First-principles data

Calculations on IrRh3 [I4/mmm] with r²SCAN+rVV10 yield a density of states within about 0.2 eV of the Fermi level of 1.126 states/eV per atom and a mean Fermi velocity of 5.199 10⁵ m/s. With BEEF-vdW, we obtain for NiAs-type CuSn a density of states within about 0.2 eV of the Fermi level of 0.341 states/eV per atom and a mean Fermi velocity of 11.01 10⁵ m/s. Calculations on rhombohedral Mo3NiTa2 [R-3m, No. 166] (on the lattice of Ta2V3Ni) with LDA yield a density of states within about 0.2 eV of the Fermi level of 1.047 states/eV per atom. With r²SCAN, we obtain for VZrCN [R3m] a density of states within about 0.2 eV of the Fermi level of 0.440 states/eV per atom and a mean Fermi velocity of 4.055 10⁵ m/s. Calculations on cubic perovskite BaMoO3 [Pm-3m, No. 221] (+2.4% biaxial strain in the (001) plane) with LDA (VWN) yield a density of states within about 0.2 eV of the Fermi level of 0.404 states/eV per atom. With r²SCAN, we obtain for CaAgSn3 [I4mm] a density of states within about 0.2 eV of the Fermi level of 0.295 states/eV per atom, an elastic constant C11 of 43.38 GPa, an elastic constant C12 of 58.39 GPa, an elastic constant C13 of 45.16 GPa, an elastic constant C33 of 72.21 GPa and an elastic constant C44 of -17.62 GPa. Calculations on orthorhombic FePSe [Pmn21, No. 31] with r²SCAN+rVV10 yield a density of states within about 0.2 eV of the Fermi level of 0.143 states/eV per atom, a spin polarisation near the Fermi level of -17.63 % and a largest spin moment on one atom of 0.880 μB. Calculations on Ti2Li [I4/mmm] with r²SCAN yield a density of states within about 0.2 eV of the Fermi level of 0.672 states/eV per atom and a mean Fermi velocity of 3.237 10⁵ m/s. With GGA-PBEsol, we obtain for Cu2C [Fm-3m] a density of states within about 0.2 eV of the Fermi level of 0.497 states/eV per atom, a mean Fermi velocity of 6.740 10⁵ m/s, a shear modulus (Hill average) of 74.41 GPa, a Young's modulus (Hill average) of 199.2 GPa, an elastic constant C11 of 376.5 GPa and an elastic constant C12 of 120.7 GPa. Calculations on BaIn2 [Fd-3m] with HISS yield a density of states within about 0.2 eV of the Fermi level of 0.460 states/eV per atom. Calculations on hexagonal Hf2InN [P63/mmc, No. 194] (+3% biaxial strain in the (11-20) plane, other dimensions held) with GGA-PBEsol yield a density of states within about 0.2 eV of the Fermi level of 0.377 states/eV per atom, an energy relative to the unstrained cell of 31.90 meV/atom and a mean in-plane stress, positive in tension of 9.558 GPa. With GGA-PBEsol, we obtain for tetragonal PtRu2Y3 [P4/mmm, No. 123] a density of states within about 0.2 eV of the Fermi level of 0.365 states/eV per atom, a shear modulus (Hill average) of 51.64 GPa, a Young's modulus (Hill average) of 136.4 GPa, an elastic constant C11 of 214.3 GPa, an elastic constant C12 of 82.24 GPa and an elastic constant C13 of 84.77 GPa. Calculations on tetragonal Hf2MoPt [P4/mmm, No. 123] with r²SCAN+SOC yield a density of states within about 0.2 eV of the Fermi level of 0.683 states/eV per atom and a mean Fermi velocity of 4.113 10⁵ m/s. Calculations on tetragonal Cl5Fr2OW [I4mm, No. 107] (+3% biaxial strain in the (001) plane, other dimensions held) with r²SCAN (remark: doubtful: the average over energy may be far from the value at the Fermi level itself, and can even change the other way) yield a density of states within about 0.2 eV of the Fermi level of 0.552 states/eV per atom. Calculations on cubic CuPdTiY [F-43m, No. 216] with HSE yield a density of states within about 0.2 eV of the Fermi level of 0.509 states/eV per atom, a spin polarisation near the Fermi level of -0.21 % and a largest spin moment on one atom of 1.526 μB. Calculations on tetragonal InNb3 [P4/mmm, No. 123] with HSE12s yield a density of states within about 0.2 eV of the Fermi level of 0.469 states/eV per atom. Calculations on tetragonal AlIn2 [P4/mmm, No. 123] with r²SCAN yield a density of states within about 0.2 eV of the Fermi level of 0.429 states/eV per atom, a Drude plasma energy (mean over directions) of 9.312 eV, a Drude plasma energy (in the basal plane) of 9.138 eV, a Drude plasma energy (along c) of 9.652 eV, a resistivity times mean free path, ρλ (mean over directions) of 8.318 10⁻¹⁶ Ω m² and a resistivity times mean free path, ρλ (in the basal plane) of 8.566 10⁻¹⁶ Ω m². Calculations on hexagonal AsPtSr [P63/mmc, No. 194] with WC yield a density of states within about 0.2 eV of the Fermi level of 0.648 states/eV per atom. Calculations on trigonal C4HfMoSi2 [P3m1, No. 156] (-2% biaxial strain in the (0001) plane) with r²SCAN (remark: doubtful: the average over energy may be far from the value at the Fermi level itself, and can even change the other way) yield a density of states within about 0.2 eV of the Fermi level of 0.418 states/eV per atom. Calculations on Ti2InN [R3m] with GGA-PBEsol yield a density of states within about 0.2 eV of the Fermi level of 0.569 states/eV per atom and a mean Fermi velocity of 2.647 10⁵ m/s. Calculations on rhombohedral NiRu3Y2 [R-3m, No. 166] (on the lattice of Sc2Ru3Ni) with LAK yield a density of states within about 0.2 eV of the Fermi level of 0.501 states/eV per atom. With rVV10, we obtain for trigonal MoS2Se4Sn2 [P-3m1, No. 164] (remark: doubtful: two programs disagree under rVV10) a density of states within about 0.2 eV of the Fermi level of 0.269 states/eV per atom, a spin polarisation near the Fermi level of 79.88 % and a largest spin moment on one atom of 1.745 μB. With rVV10, we obtain for rhombohedral N2S6V [R3, No. 146] (+2.25% biaxial strain in the (0001) plane) a density of states within about 0.2 eV of the Fermi level of 0.416 states/eV per atom, an energy relative to the unstrained cell of 7.424 meV/atom and a mean in-plane stress, positive in tension of 2.902 GPa. Calculations on orthorhombic CGeTa3 [Cmcm, No. 63] with HSE yield a density of states within about 0.2 eV of the Fermi level of 0.296 states/eV per atom. Calculations on tetragonal BLaPtRh2 [P4/mmm, No. 123] with GGA-PBEsol yield a density of states within about 0.2 eV of the Fermi level of 0.175 states/eV per atom, a shear modulus (Hill average) of 57.67 GPa, a Young's modulus (Hill average) of 156.9 GPa, an elastic constant C11 of 286.6 GPa, an elastic constant C12 of 146.8 GPa and an elastic constant C13 of 119.4 GPa. With LDA, we obtain for Hf2PtAl3 [Cmmm] (on the lattice of Ti2PtAl3) a density of states within about 0.2 eV of the Fermi level of 0.520 states/eV per atom. With LDA, we obtain for CrNi2Ag [P4/mmm] (at 10 GPa) a density of states within about 0.2 eV of the Fermi level of 0.838 states/eV per atom and a mean Fermi velocity of 3.504 10⁵ m/s. With LDA, we obtain for tetragonal AgIn4Ni [P4/mmm, No. 123] (at 6 GPa) a density of states within about 0.2 eV of the Fermi level of 0.354 states/eV per atom. Calculations on orthorhombic Co2MgY2 [Immm, No. 71] (at 1.5 GPa) with LDA yield a density of states within about 0.2 eV of the Fermi level of 0.592 states/eV per atom. With GGA-PBEsol, we obtain for MnIn [P6/mmm] a density of states within about 0.2 eV of the Fermi level of 1.046 states/eV per atom, a spin polarisation near the Fermi level of -51.25 % and a largest spin moment on one atom of 2.851 μB. With r²SCAN+SOC, we obtain for hexagonal BaCu3Rh2 [P6/mmm, No. 191] (on the lattice of BaRh2Zn3) a density of states within about 0.2 eV of the Fermi level of 0.943 states/eV per atom. With vdW-DF3-opt2, we obtain for NbW2Pt3 [P4/mmm] a density of states within about 0.2 eV of the Fermi level of 0.734 states/eV per atom.